{"compound": "Co2HfSnO6", "space_group": "Pna21", "method": "r2SCAN+U+rVV10", "remark": "the magnetic order is undecided", "highest magnetic moment on any atom [μB]": 2.54, "saturation magnetisation μ_0M_s [T]": 0.00, "lowest energy among non-FM spin configurations, referenced to FM [meV per magnetic atom]": -19}
{"compound": "CrAlSc₃N₅", "space_group": "R3m, #160", "method": "r2SCAN meta-GGA", "average volume per atom [Å³ per atom]": 10.2}
{"compound": "Pd₂S", "space_group": "I4̄2d, #122", "method": "r2SCAN+rVV10", "magnetic moment per atom [μB per atom]": 0.00}
{"compound": "CO₂ (carbon dioxide)", "space_group": "Pa3̄, #205", "method": "HSE06 hybrid DFT", "calculated band gap [eV]": 8.73}